Formula; Space group; Theory; Incompressibility [GPa]
Ce2Br5; P21/m; r2SCAN+U; 21